LaSbSiO6 (space group P-6c2)
functional: r²SCAN for the defects, against the other code's G0W0 band edges
p-type doping limit above the G0W0 VBM: 3.51 eV
E_CBM(G0W0) − EF at the n-type doping limit: 2.08 eV

Mg₂GaSbN₄ (space group Pmn2₁)
functional: r²SCAN for the defects, against the other code's G0W0 band edges
p-type doping limit above the G0W0 VBM: 1.77 eV
E_CBM(G0W0) − EF at the n-type doping limit: 0.38 eV